Computed values

Q: What does r2SCAN+rVV10 give for MeOH adsorbed on amorphous SiO2 with 4.1 F per nm² (0.69 intact molecules per nm²) (remark: one small patch, and a learned potential made the glass; the surface is metastable, as it has a lower form)?
A: The shortest H···O hydrogen-bond distance in O-H···O, adsorbate as donor is 2.13 Å, the maximum change in C–O bond length upon adsorption is 0.005 Å, the maximum change in O–H bond length upon adsorption is 0.003 Å and the maximum change in C–H bond length upon adsorption is -0.002 Å.

Task: estimate the r2SCAN+rVV10 result for 1,2,4-triazole adsorbed on 4H-SiC(0001), with one OH on each top Si atom (1.02 intact molecules per nm²) (remark: an idealized termination).
Answer: length of the shortest O-H···N H-bond, measured from the surface H atom to the acceptor 1.73 Å, maximum change in N–H bond length upon adsorption 0.017 Å, maximum change in C–N bond length upon adsorption -0.007 Å and largest Δd(N-N) on adsorption -0.004 Å

Task: estimate the r2SCAN+rVV10 result for H2O on F/H-terminated GaN(10-10) (one F atop every surface Ga, one H atop every surface N) (1.01 intact molecules per nm²).
Answer: length of the shortest N-H···O H-bond, measured from the surface H atom to the acceptor 2.07 Å and maximum change in O–H bond length upon adsorption 0.007 Å

Q: What does r2SCAN+rVV10 give for H2S-adsorbed hydroxylated anatase TiO2 (001) surface, 4.7 terminal OH groups/nm² (0.78 intact molecules per nm²) (remark: the real surface's reconstruction is left out)?
A: The length of the shortest O-H···S H-bond, measured from the surface H atom to the acceptor is 2.21 Å and the maximum change in S–H bond length upon adsorption is 0.007 Å.

Q: What does r2SCAN+rVV10 give for Si(OEt)4 adsorbed on β-Si3N4(0001) with 6.0 F and 6.0 NH per nm² (0.67 intact molecules per nm²)?
A: The length of the shortest N-H···O H-bond, measured from the surface H atom to the acceptor is 2.14 Å.

Q: What does r2SCAN+rVV10 give for HCl adsorbed on the chlorine-terminated Si0.5Ge0.5(100) surface with a (2×1) dimer reconstruction and a single Cl on each dimer atom (0.82 intact molecules per nm²) (remark: one random arrangement of the alloy)?
A: The shortest H···Cl hydrogen-bond distance in Cl-H···Cl, adsorbate as donor is 2.53 Å and the maximum change in Cl–H bond length upon adsorption is 0.007 Å.

Q: What does r2SCAN+rVV10 give for 1,2,4-triazole adsorbed on hydroxylated α-Al2O3(0001), with 15.3 bridging OH per nm² (0.73 intact molecules per nm²)?
A: The shortest N-H···O hydrogen bond length, from adsorbate H to acceptor O is 1.62 Å, the maximum change in N–H bond length upon adsorption is 0.048 Å, the maximum change in C–N bond length upon adsorption is -0.009 Å and the largest Δd(N-N) on adsorption is 0.002 Å.

Q: What does r2SCAN+rVV10 give for MoOCl4/NH-terminated TiN(111), NH filling the next N layer (1.08 intact molecules per nm²) (remark: an idealized termination)?
A: The length of the shortest N-H···Cl H-bond, measured from the surface H atom to the acceptor is 2.46 Å, the maximum change in Mo–Cl bond length upon adsorption is 0.078 Å and the maximum change in Mo–O bond length upon adsorption is -0.007 Å.

Q: What does r2SCAN+rVV10 give for aniline adsorbed on Si(100)-(2×1), with one NH2 and one H on each dimer, and every NH2 on the same side of the row (coverage 0.85 per nm², intact)?
A: The shortest H···N hydrogen-bond distance in N-H···N, adsorbate as donor is 2.32 Å and the maximum change in C–N bond length upon adsorption is -0.011 Å.

Task: estimate the r2SCAN+rVV10 result for MeSO3H adsorbed on bare α-MoO3(010) (0.77 intact molecules per nm²).
Answer: shortest H···O hydrogen-bond distance in O-H···O, adsorbate as donor 1.86 Å, maximum change in S–O bond length upon adsorption -0.021 Å and maximum change in O–H bond length upon adsorption 0.011 Å